DFT results

We ran rev-vdW-DF2//r2SCAN+rVV10 on the removal of one surface atom as Cu(g) on Cu(110) slab, initially bare, with N surface coverage of 5.6 atoms per square nanometre (periodic surface cell, 0.72 nm² in area) (remark: not checked against measurements; a rebuilt layer, which a real surface needn't reach; an upper bound) and found that its removal energy (at the easiest site found, with any ligands taken from the surface) is 4.20 eV.

We ran HSE06//r2SCAN+rVV10 on the removal of one surface atom as SiI2(g) on Si(111), with one H on each top Si atom, after replacing 7.8 H per nm² by I (1.15 nm² cell) (remark: not checked against measurements; an upper bound) and found that its removal energy (at the easiest site found, with any ligands taken from the surface) is 4.55 eV.

We ran r2SCAN+rVV10 on the removal of one surface atom as Ni(g) on NiAl (110) surface, no adsorbates (periodic surface cell, 0.92 nm² in area) (remark: not checked against measurements; an upper bound) and found that its removal energy (at the easiest site found, with any ligands taken from the surface) is 5.87 eV.

We ran HSE06//r2SCAN+rVV10 on the removal of one surface atom as GeBr4(g) on germanium (100) surface, initially bare with p(2×2) buckled dimers, after adsorption of 4.7 × 10¹⁴ HBr molecules/cm² (periodic surface cell, 1.28 nm² in area) (remark: not checked against measurements; a rebuilt layer, which a real surface needn't reach; an upper bound) and found that its removal energy (at the easiest site found, with any ligands taken from the surface) is 3.34 eV.